1. monoclinic C10H9BrClNO2 in P2_1, #4, pressurized to 4 GPa: rVV10 m_e* 2.55 m₀